compound & space group & case & method & remark & result & measured \\
\hline
Si3C & P3m1 & (11-20) surface, 5.1 Å film & PBE+D3(BJ) & doubtful: it includes the strain energy of another functional's geometry & surface energy 1.2 J/m² & - \\
Be4Te3Se & P-43m & - & PBE+D3(BJ) & - & mean electron mass 0.37 electron masses & - \\
K6Si2O7 & P2_1/c & neutral K vacancy (site 2 of 3), 30-atom supercell & LDA & - & net spin moment of the cell 0.997 μB; largest spin moment on one atom 0.088 μB & - \\
Ta6CN5 & Amm2 & (010) surface, 13.7 Å film & PBE & - & surface energy 3.2 J/m² & - \\
IrO2 & P42/mnm & (100) surface, 6.8 Å film & PBE & - & density of states within about 0.2 eV of the Fermi level 0.832 states/eV per atom & - \\
CdSr & - & (110)-oriented film, slab thickness of about 11 Å & PBEsol & - & lattice constant a 3.978 Å; lattice constant b 5.626 Å; mean distance to the nearest neighbour 3.335 Å; height between the outermost atoms 8.595 Å & - \\
beta-cobalt (001) surface & - & 19.0 Å thick layer & WC & - & net moment 1.7 μB per atom & - \\
Re3Se4Cl & P-1 & sheet, 1 layer & PBE+D3(BJ) & - & cleavage energy 0.4 J/m² & - \\
body-centered cubic tantalum & - & substitutional Sc, substituted fraction x = 1/32 & PBEsol & - & density of states within about 0.4 eV of the Fermi level 1.353 states/eV per atom & - \\
WTiO4 & P-42_1m & - & PBE & - & energy of formation -2.4 eV per atom & - \\
ZnCoSiO4 & Imma & neutral Co-on-Si antisite defect, 28-atom supercell & PBEsol & doubtful & net spin moment of the cell 0.001 μB; largest spin moment on one atom 2.544 μB & - \\
W2NbTaS5O3 & Cm & - & PBE & - & volume 16 Å³ per atom & - \\
zinc-blende gallium phosphide (110) surface & F-43m & 13.5 Å thick layer & PBE & - & electron affinity 4.3 eV & electron affinity = 3.45 eV (single crystal, (110) face, cleaved surface, approximate preliminary value, photoemission) \\
SnSSe & P3m1 & two-dimensional structure, N = 4 layers & LDA (VWN) & - & calculated smallest direct gap 0.851 eV & - \\
Cd3Th & P6_3/mmc & - & r²SCAN+SOC & - & density of states within about 0.2 eV of the Fermi level 0.458 states/eV per atom & - \\
Ti3TaSi3Ge & Pmm2 & neutral Si-on-Ti antisite defect (site 3 of 3), 32-atom supercell & r2SCAN & - & mean outward shift of the defect site's first shell of neighbours 0.041 Å; largest shift of a host atom 0.382 Å & - \\
Ni3CoSi4 & Pm & Pt substitutional on Ni (site 1 of 3), substituted fraction x = 1/12 & rev-vdW-DF2 & - & density of states within about 0.4 eV of the Fermi level 0.285 states/eV per atom & - \\
AlGa4P4As & Cm & - & PBEsol & - & hole mass (harmonic mean over directions) 0.213 m_e & - \\
Bi2Ca (001) surface & Cmcm & 6.8 Å thick layer & r²SCAN+D3(BJ) & - & density of states within about 0.2 eV of the Fermi level 0.895 states/eV per atom & - \\
TaScBa2S6 (11-20) surface & R-3 & 10.6 Å thick layer & WC & - & electron affinity 4.9 eV & - \\
Sn2TaS6 & P-3m1 & - & PBE+D3(BJ) & - & lattice constant a 3.557 Å; lattice constant c 17.40 Å & - \\
rock-salt magnesium selenide & - & neutral Mg interstitial, 32-atom supercell & r2SCAN & doubtful: the moment doesn't fit the electron count, so bands are partly filled on this k-mesh & net spin moment of the cell 0.889 μB; largest spin moment on one atom 0.027 μB & - \\
Ge4SSe3 & Pmc21 & sheet, 2 layers & LDA & doubtful & electron affinity 3.9 eV & - \\
Bi2Sb4Te9 & P-3m1 & As substitutional on Te (site 5 of 5), with 3.7% arsenic & r²SCAN+D3(BJ) & - & lattice constant a 4.298 Å; lattice constant c 30.97 Å; mean distance from the doped site to its 6 nearest neighbours 2.981 Å; change in volume per atom -1.238 % & - \\
AlVLi2O4 & Pmmn & neutral Li vacancy, 32-atom supercell & r²SCAN+rVV10 & - & net spin moment of the cell 7 μB; largest spin moment on one atom 1.311 μB & - \\
Fe6LiGe4 (10-11) surface & R-3m & 8.4 Å thick layer & PBEsol & not the ground state & work function 3.7 eV & - \\
ThAsTe & P4/nmm & - & SevenNet-l3i5 (machine-learned potential) & - & bulk modulus 67 GPa & - \\
SnZrBa2O6 & Fm-3m & - & WC & - & shear modulus (Hill average) 95.96 GPa; Young's modulus (Hill average) 238.3 GPa; Poisson's ratio (Hill average) 0.242; longitudinal speed of sound in a polycrystal 6.505 km/s; transverse speed of sound in a polycrystal 3.797 km/s; elastic Debye temperature 514.3 K & - \\
ZrHfSe2Te2 & Pm & two-dimensional structure, 1-layer slab & PBE+D3(BJ) & - & work function 4.8 eV & - \\
BiTaK4Sb2O12 & I4/mmm & - & PBE & - & energy of mixing from K2TaSbO6 and K2BiSbO6 in the P4/mmm structure 4.748 meV/atom & - \\
LiF & Fm-3m & S substituting for F, 1 in 27 & TASK & - & net spin moment of the cell 1 μB; largest spin moment on one atom 0.462 μB & - \\
Mg2AsI (11-20) surface & R3m & 4.5 Å thick layer & PW91 & - & calculated smallest direct gap 2.143 eV & - \\